DFT results

Formula & Space group & Case & Theory & Remark & Top optical phonon [cm⁻¹] \\
\hline
Pb$_{2}$HfGeO$_{8}$ & #35 & - & PET-OMAD-S (machine-learned potential) & without LO-TO splitting & 723 \\
SnPb$_{4}$STe$_{4}$ & #160 & - & PET-OMAD-S (machine-learned potential) & without LO-TO splitting & 186 \\
V$_{5}$Hf & #164 & - & DFT-PBEsol & without LO-TO splitting & 259 \\
L12 trinickel aluminide & - & - & AM05 & without LO-TO splitting & 347 \\
Zr$_{3}$SeS$_{5}$ & #146 & +1% biaxial strain in the (0001) plane, other dimensions held & rVV10 & without LO-TO splitting & 298 \\
K$_{4}$H$_{3}$F & #139 & - & r2SCAN+D3(BJ) & without LO-TO splitting & 673 \\
TiWV$_{2}$ & #225 & at 3 GPa & SevenNet-0 (machine-learned potential) & without LO-TO splitting & 181 \\
In$_{4}$PSb$_{3}$ & #160 & - & PET-OMAD-S (machine-learned potential) & without LO-TO splitting & 294 \\
Au$_{3}$SbSe$_{4}$ & #215 & - & DFT (LDA) & without LO-TO splitting & 178 \\
Cs2K2OAt2 & I4/mmm & - & PET-MAD-S 1.6+D3(BJ) (machine-learned potential) & without LO-TO splitting & 242 \\
Zn$_{2}$Pd$_{2}$MgBa & #164 & +0.5% biaxial strain in the (11-20) plane & DFT (r2SCAN) & without LO-TO splitting & 239 \\
CuAg & #194 & on the lattice of SnCu & DFT (r2SCAN) & without LO-TO splitting & 202 \\